Computed values

## Mg2CaSr4 (#166)
r2SCAN results
field gradient Vzz (Ca): 0.73 ×10²¹ V/m²
field gradient's asymmetry (Ca): 0.00
quadrupole coupling size (Ca): 0.725 MHz
highest NQR line (Ca): 0.155 MHz
field gradient Vzz (Mg): 0.57 ×10²¹ V/m²
field gradient's asymmetry (Mg): 0.00

## RhAgZn2 (P4/mmm)
r2SCAN results
remark: metallic, and in good metals electrons carry most of the heat
bulk over shear modulus: 2.51
longitudinal sound speed: 4.84 km/s
transverse sound speed: 2.47 km/s
mean sound speed: 2.77 km/s
Debye temperature: 340 K
minimum lattice thermal conductivity: 0.93 W/(m K)

## SrRh2O4 (Pmmn)
r2SCAN results
mean Bader basin volume (Sr): 18.2 Å³
mean Bader basin volume (Rh): 12.2 Å³
mean Bader basin volume (O): 12.8 Å³

## AlZrMg14 (#187)
r2SCAN results
states at the Fermi level: 0.37 per eV per atom

## GaAgV4C2 (#187)
r2SCAN results
reflectance (450 nm): 50 %
reflectance (550 nm): 51 %
reflectance (633 nm): 56 %
reflectance (650 nm): 55 %

## AlZn3Cu6 (#11)
r2SCAN results
nearest neighbours (Cu–Al): 2.51 Å
nearest neighbours (Cu–Zn): 2.52 Å
nearest neighbours (Cu–Cu): 2.54 Å

## Nb5FeRu10B4 (P4/m)
r2SCAN results
states at the Fermi level per eV per atom of its element (Nb 4d): 0.47
states at the Fermi level per eV per atom of its element (Fe 3d): 0.26
states at the Fermi level per eV per atom of its element (Ru 4d): 0.29
states at the Fermi level per eV per atom of its element (B 2p): 0.064

## Ca2GaGe3 (Cm)
r2SCAN results
mean interband ε2 from 800 to 2500 nm: 30

## In9Au2Y3 (#71)
r2SCAN results
electrons per atom (filled shells, Y 4d): 2.1
band centre from the Fermi level (filled shells, Y 4d): -2.14 eV
electrons per atom (filled shells, Au 5d): 9.6
band centre from the Fermi level (filled shells, Au 5d): -5.26 eV
electrons per atom (filled shells, In 5s): 1.1
band centre from the Fermi level (filled shells, In 5s): -6.14 eV

## kesterite SnZnCu2Se4 (#82)
r2SCAN results
shear modulus: 26.8 GPa
Young's modulus: 70.6 GPa
Poisson ratio: 0.32
density: 5.63 g/cm³
hydrostatic bulk modulus: 64.1 GPa
universal anisotropy index: 0.87
experimental value: density 5.643 g/cm³ (calculated from measured lattice parameters)

## GdWB4 (Pbam)
r2SCAN results
energy above hull: 0.0 meV/atom
cohesive energy: 6.73 eV/atom
density: 9.91 g/cm³
formation energy with spin-orbit coupling: -0.594 eV/atom

## CaFe2O2(PO4)2 (Fddd)
r2SCAN+U results
log moment slope with log volume: 0.26
hydrostatic bulk modulus: 122 GPa

## AlPdIrMn (#119)
r2SCAN results
electrons per atom (filled shells, Mn 3d): 5.5
band centre from the Fermi level (filled shells, Mn 3d): -3.21 eV
electrons per atom (filled shells, Ir 5d): 8.3
band centre from the Fermi level (filled shells, Ir 5d): -3.11 eV
electrons per atom (filled shells, Pd 4d): 9.3
band centre from the Fermi level (filled shells, Pd 4d): -3.95 eV

## C36H34O2 (#2)
r2SCAN+rVV10 shifted to the HSE06 gap results
refractive index at 589 nm (at 41° from a): 1.80
refractive index at 589 nm (at 51° from a): 2.02
refractive index at 589 nm (at 43° from b): 2.52

## ScTi2Co2 (I4/mmm)
r2SCAN results
wavelength (dip in reflectance): 480 nm
reflectance (dip in reflectance): 50 %

## SnCu2BaSe3S (#1)
r2SCAN+rVV10 results
elastic constant (C24): 1.7 GPa
elastic constant (C25): 6.7 GPa
elastic constant (C26): 10.1 GPa
elastic constant (C34): -1.0 GPa
elastic constant (C35): 10.2 GPa
elastic constant (C36): 1.4 GPa

## PbH2F4 (#70)
r2SCAN shifted to the HSE06 gap results
onset of direct absorption at 1 per μm: 6.87 eV
computed onset above band gap: 0.17 eV
onset of direct absorption at 10 per μm: 7.05 eV
direct absorption at 589 nm: 0.00 per μm
efficiency of an ideal solar cell 0.5 μm thick by direct absorption: 0.0 %

## La4BaSi3O13 (#173)
r2SCAN results
shear modulus: 53.7 GPa
Young's modulus: 140 GPa
Poisson ratio: 0.31
density: 5.38 g/cm³
hydrostatic bulk modulus: 121 GPa
universal anisotropy index: 0.02

## HgPF6Br (#1)
r2SCAN + SOC results
valence spin splitting: 8 meV
valence spin splitting coefficient α: 0.11 eV Å
conduction spin splitting: 0.00 meV
conduction spin splitting coefficient α: 0.09 eV Å

## BiPtBa (#187)
r2SCAN+rVV10 results
electrons per atom (filled shells, Ba 5p): 6.0
band centre from the Fermi level (filled shells, Ba 5p): -13.39 eV
electrons per atom (filled shells, Pt 5d): 9.3
band centre from the Fermi level (filled shells, Pt 5d): -2.51 eV
electrons per atom (filled shells, Bi 6s): 1.8
band centre from the Fermi level (filled shells, Bi 6s): -10.82 eV

## Li2MnCO7P (#11)
r2SCAN+U results
other spins edge below the valence band top: 0.87 eV
other spins edge above the conduction band bottom: 2.22 eV

## GaPbRbF6 (#149)
r2SCAN results
computed least direct gap with spin-orbit coupling: 4.79 eV

## In2Ru3La12 (#139)
r2SCAN results
plasma frequency: 2.06 eV
rms Fermi velocity: 2.19 ×10⁵ m/s
resistivity times mean free path: 28.2 ×10⁻¹⁶ Ω m²
lowest plasma frequency: 1.86 eV
highest plasma frequency: 2.40 eV
resistivity times mean free path along best axis: 22.2 ×10⁻¹⁶ Ω m²

## LiTaSiO5 (C2/c)
r2SCAN results
r2SCAN gap without the coupling: 4.34 eV